| Compound | Space group | Functional | Result |
|---|---|---|---|
| AuAsTe | #2 | hybrid DFT (HSE06) | computed Eg^SOC 0.00 eV |
| AgAu4Sn | #12 | DFT (r2SCAN) | DOS at EF with SOC 0.25 per eV per atom |
| Sc4Te3Se | #65 | DFT (r2SCAN) | occupation n_4p per Se atom 4.7; Se 4p-band center vs. EF (occupied states) -5.45 eV |
| KAg2YF6 | #146 | DFT (r2SCAN) | convex hull distance ΔE_hull 89 meV atom⁻¹; energy of cohesion 4.39 eV per atom; density 4.39 g cm⁻³ |
| BaSrIn6 | Pmm2 | DFT (r2SCAN) | computed band-gap energy 0.00 eV |
| K3SnSe3 | #14 | r2SCAN+rVV10 | splitting of the top two valence bands 0.14 eV |
| K2BaSrCl6 | #14 | r2SCAN+rVV10 | principal component of the electric field gradient at the potassium site -1.30 ×10²¹ V/m²; potassium electric field gradient (EFG) asymmetry parameter 0.88; magnitude of the K quadrupole coupling constant 1.89 MHz; frequency of the uppermost K NQR line 1.06 MHz; principal component of the electric field gradient at the barium site 2.23 ×10²¹ V/m²; barium electric field gradient (EFG) asymmetry parameter 0.74 |
| HfRh4Al3 | #166 | DFT (r2SCAN) | ωp 3.83 eV; square root of the mean-square Fermi velocity 4.25 ×10⁵ m/s; ρ0λ product 16.1 ×10⁻¹⁶ Ω m²; lowest Drude plasma frequency 3.22 eV; maximum plasma frequency 4.10 eV; electrical resistivity times electron mean free path (ρ·λ) for transport along the best axis 13.9 ×10⁻¹⁶ Ω m² |
| Ac2NpPuN6 | #14 | DFT (r2SCAN) | convex hull distance ΔE_hull 2 meV atom⁻¹; energy of cohesion 5.76 eV per atom; density 10.82 g cm⁻³; energy of formation including the spin-orbit interaction -1.475 eV per atom |
| beta-BiI | #12 | r2SCAN+rVV10 | n-type DOS effective mass 0.39 m_0; effective conduction band density of states (300 K) 6e+18 cm^-3; gap to the next-higher conduction band 0.33 eV; hole eff. mass 0.78 m_0; density of states effective mass of holes 1.5 m_0; effective density of states at the valence band edge at 300 K 4.8e+19 cm^-3 |
| HgZrSe2 | #166 | r2SCAN+rVV10 | average atomic basin volume of mercury from Bader analysis 34.3 Å^3; average atomic basin volume of zirconium from Bader analysis 13.2 Å^3; average atomic basin volume of selenium from Bader analysis 29.9 Å^3 |
| AgCu2TeO6 | C2/c | r2SCAN+U | maximum local spin magnetic moment μ_spin within a sphere 0.69 μB; energy by which the best altermagnetic configuration is favored over the best non-altermagnetic one -7.8 meV per magnetic atom |
| Sr4AsP2 | #122 | r2SCAN+rVV10 | mean ε2 over 800–2500 nm (interband only, no Drude term) 6.8 |
| LaNi2Al | #166 | DFT (r2SCAN) | ωp 4.72 eV; square root of the mean-square Fermi velocity 4.86 ×10⁵ m/s; ρ0λ product 11.7 ×10⁻¹⁶ Ω m²; lowest Drude plasma frequency 3.62 eV; maximum plasma frequency 5.19 eV; electrical resistivity times electron mean free path (ρ·λ) for transport along the best axis 10.1 ×10⁻¹⁶ Ω m² |
| Li2Ba3V2O7Cl4 | C2/m | DFT (r2SCAN) | average atomic basin volume of lithium from Bader analysis 3.3 Å^3; average atomic basin volume of barium from Bader analysis 24.6 Å^3; average atomic basin volume of vanadium from Bader analysis 7.4 Å^3; average atomic basin volume of oxygen from Bader analysis 16.7 Å^3; average atomic basin volume of chlorine from Bader analysis 29.3 Å^3 |
| LaZrZn4 | #191 | DFT (r2SCAN) | L* value 77; CIELAB red-green coordinate a* -1; b* value 1; chroma C* 2 |
| Ba3HfTi2O9 | P-3m1 | DFT (r2SCAN) | principal component of the electric field gradient at the hafnium site -1.57 ×10²¹ V/m²; hafnium electric field gradient (EFG) asymmetry parameter 0.00; magnitude of the Hf quadrupole coupling constant 128 MHz; frequency of the uppermost Hf NQR line 27.4 MHz; principal component of the electric field gradient at the titanium site 0.086 ×10²¹ V/m²; titanium electric field gradient (EFG) asymmetry parameter 0.00 |
| C12H16Cl2CuN4O4 | #14 | r2SCAN+rVV10 shifted to the HSE06 gap | static refractive index n(0) 1.68; high-frequency relative permittivity 2.83; optical constant n at 589 nm 1.71; zero-frequency electronic birefringence Δn(0) 0.266; 589 nm birefringence 0.284; Vd 40 |
| YAgAs2 | P4/nmm | DFT (r2SCAN) | average atomic basin volume of yttrium from Bader analysis 15.2 Å^3; average atomic basin volume of silver from Bader analysis 17.8 Å^3; average atomic basin volume of arsenic from Bader analysis 24.5 Å^3 |
| Ni6SnGe | #187 | DFT (r2SCAN) | principal component of the electric field gradient at the tin site -1.46 ×10²¹ V/m²; tin electric field gradient (EFG) asymmetry parameter 0.00; principal component of the electric field gradient at the germanium site -2.48 ×10²¹ V/m²; germanium electric field gradient (EFG) asymmetry parameter 0.00; magnitude of the Ge quadrupole coupling constant 11.7 MHz; frequency of the uppermost Ge NQR line 1.96 MHz |
| Ba2MgPd4Ga3 | #115 | DFT (r2SCAN) | interband imaginary permittivity ε″ at 3 eV 6.8; interband imaginary permittivity ε″ at 5 eV 4.8 |
| Cs2Rb2OI2 | #139 | r2SCAN+rVV10 | volume 41.8 A^3/atom |
| Ta3C2 | P-3m1 | DFT (r2SCAN) | ρλ along the worst axis 14.9 ×10⁻¹⁶ Ω m² |
| kaliochalcite (KCu2H3S2O10) | - | r2SCAN+U | occupation n_3p per S atom 1.2; normalized first moment of the occupied S 3p projected density of states about the VBM -6.19 eV; occupation n_2p per O atom 5.0; normalized first moment of the occupied O 2p projected density of states about the VBM -3.26 eV |